{"compound": "Ba3SrNb2O9", "space_group": "P-3m1", "method": "HSE06+BSE", "ground-state direct-exciton binding energy [eV]": 0.750, "lowest bright exciton energy [eV]": 4.047, "BSE refractive index at 589 nm": 2.185}
{"compound": "KBa₂BiO₅", "space_group": "Immm, orthorhombic", "system": "-3% equibiaxial strain in (010), other strain components zero", "method": "HSE06+BSE", "ground-state direct-exciton binding energy [eV]": 0.906}
{"compound": "Sr₂Hf₃O₈", "space_group": "C2/m, monoclinic", "method": "HSE06+BSE", "ground-state direct-exciton binding energy [eV]": 0.939, "lowest bright exciton energy [eV]": 5.264, "BSE refractive index at 589 nm": 1.991}
{"compound": "yavapaiite-type BaGeP2O8", "space_group": "C2/m", "method": "HSE06+BSE", "ground-state direct-exciton binding energy [eV]": 1.218, "BSE refractive index at 589 nm": 1.744}
{"compound": "LaAsO4", "space_group": "I41/amd", "method": "HSE06+BSE", "remark": "doubtful", "ground-state direct-exciton binding energy [eV]": 0.797, "BSE refractive index at 589 nm": 1.877}
{"compound": "Mg2SiO4", "space_group": "I-42d", "system": "at 3 GPa", "method": "HSE06+BSE", "ground-state direct-exciton binding energy [eV]": 0.798, "BSE refractive index at 589 nm": 1.718, "experiment": "Mg2SiO4 (olivine) at ambient pressure: refractive index 1.651 (at 589 nm, mean index)"}
{"compound": "Ba₂CN₂I₂", "space_group": "C2/m, monoclinic", "method": "HSE06+BSE", "ground-state direct-exciton binding energy [eV]": 1.095, "lowest bright exciton energy [eV]": 4.057, "BSE refractive index at 589 nm": 2.110}
{"compound": "MgSiO₃", "space_group": "C2/m, monoclinic", "system": "+1.6% (001) biaxial strain", "method": "HSE06+BSE", "ground-state direct-exciton binding energy [eV]": 0.806, "lowest bright exciton energy [eV]": 5.812, "BSE refractive index at 589 nm": 1.749, "experiment": "unstrained MgSiO3 (enstatite (orthorhombic)): refractive index 1.65 (at 589 nm, single value)"}